Computed values

GaLuN$_2$ (space group Pna2$_1$) was studied in HSE06, where its computed bandgap equals 3.62 eV.